Computed values

r²SCAN run on monoclinic Ga4AlBN4BiSb [Cm] finished: formation enthalpy = 0.0 eV per atom